Calculated properties

Compound	Space group	Case	Theory	Remark	Result
Ag2CuSn	P3m1	at 7.5 GPa	DFT-LDA	doubtful	mean Fermi velocity 9.409 10⁵ m/s
Be2HgS3	No. 186	-	GGA-PBE	-	formation energy -0.60 eV/atom